[HSE06] tetragonal Ni9 Sb1 Ti2 (space group P4/mmm), neutral B_i, supercell size: 48 atoms: density of states within about 0.4 eV of the Fermi level = 0.325 states/eV per atom
[r2SCAN+SOC] tetragonal Pd1 Ru1 Zr4 (space group P4/mmm), neutral v_Pd, supercell size: 24 atoms: density of states within about 0.4 eV of the Fermi level = 0.818 states/eV per atom
[r2SCAN+rVV10] monoclinic Nb2 Ni1 S6 (space group C2/m), neutral v_Nb, supercell size: 27 atoms: density of states within about 0.4 eV of the Fermi level = 0.268 states/eV per atom
[rev-vdW-DF2] ZrSc3N4 (space group Pm-3m), neutral Sc vacancy, 32-atom cell: density of states within about 0.4 eV of the Fermi level = 0.087 states/eV per atom
[SG4] hexagonal tungsten monocarbide: density of states within about 0.4 eV of the Fermi level = 0.162 states/eV per atom
[HSE06] monoclinic C1 Sn1 Ti3 (space group C2/m), W_Ti (site 2 of 2), substituted fraction x = 1/18: density of states within about 0.4 eV of the Fermi level = 0.537 states/eV per atom
[HSE06] monoclinic Ag3 Al2 Zn4 (space group C2/m), Pt_Ag (next to 2 Ag, 4 Al and 6 Zn), substituted fraction x = 1/12: density of states within about 0.4 eV of the Fermi level = 0.246 states/eV per atom
[BEEF-vdW] Ta5V2C7 (space group R-3m), N substituting for C (site 3 of 4), 14.3% N: density of states within about 0.4 eV of the Fermi level = 0.441 states/eV per atom
[vdW-DF2] MoPt4Ni3 (space group C2/m), neutral Ni vacancy (next to 4 Mo and 8 Pt), 32-atom cell: density of states within about 0.4 eV of the Fermi level = 1.398 states/eV per atom, largest spin moment on one atom = 0.001 μB
[LDA] orthorhombic C1 N1 Nb2 (space group Cmc21), neutral v_N, supercell size: 32 atoms: density of states within about 0.4 eV of the Fermi level = 0.513 states/eV per atom
[vdW-DF3-opt1] Sc4ZrCu (space group P4/mmm): density of states within about 0.4 eV of the Fermi level = 1.335 states/eV per atom
[LDA] rhombohedral Co8 Sc3 Zr1 (space group R3m), neutral v_Co (site 2 of 4), supercell size: 36 atoms (remark: doubtful: the cells may be in different spin or electronic states, so their differences needn't come from the stated change): density of states within about 0.4 eV of the Fermi level = 1.294 states/eV per atom
[OFR2] Mg5NbO6 (space group C2/m): density of states within about 0.4 eV of the Fermi level = 0.571 states/eV per atom
[r2SCAN] Mg3AuAg2 (space group P-3m1), neutral Ag vacancy (site 1 of 3), 36-atom cell (remark: doubtful): density of states within about 0.4 eV of the Fermi level = 0.264 states/eV per atom
[r2SCAN] BaAg3In4 (space group P4/mmm), Al substituting for In, 12.5% Al: density of states within about 0.4 eV of the Fermi level = 0.449 states/eV per atom
[PBEsol] tetragonal Rh1 Ti2 (space group I4/mmm), Ca_Rh, 20% Ca doping: density of states within about 0.4 eV of the Fermi level = 0.927 states/eV per atom
[PBEsol] hexagonal C1 Mo1 Nb1 Ru1 (space group P-6m2), Zr_Nb, substituted fraction x = 1/8: density of states within about 0.4 eV of the Fermi level = 0.611 states/eV per atom
[r2SCAN+rVV10] tetragonal Al1 C1 In1 Sc2 (space group P4/mmm): density of states within about 0.4 eV of the Fermi level = 0.222 states/eV per atom
[HSE03] trigonal Ag1 Al1 (space group P3m1): density of states within about 0.4 eV of the Fermi level = 0.278 states/eV per atom
[LDA] MoSi2-type Cr2Al, Y_Cr, substituted fraction x = 1/18: density of states within about 0.4 eV of the Fermi level = 0.826 states/eV per atom
[HSE06] FeCo2Ga (space group Fm-3m), Hf substituting for Ga, 25% Hf: density of states within about 0.4 eV of the Fermi level = 0.322 states/eV per atom, spin polarisation near the Fermi level = -28.79 %, net spin moment of the cell = 21.7 μB, largest spin moment on one atom = 3.250 μB
[r2SCAN] δ-chromium metal, Ni_Cr (14-fold site), substituted fraction x = 1/32: density of states within about 0.4 eV of the Fermi level = 0.792 states/eV per atom
[r2SCAN] monoclinic Ga7 Ni5 Sc1 (space group C2), neutral Sc_Ga (next to 5 Ga, 5 Ni and 2 Sc), supercell size: 26 atoms: density of states within about 0.4 eV of the Fermi level = 0.480 states/eV per atom
[r2SCAN] tetragonal Al4 Au3 Sn1 Y2 (space group P-4m2), neutral Al_Y, supercell size: 40 atoms: density of states within about 0.4 eV of the Fermi level = 0.289 states/eV per atom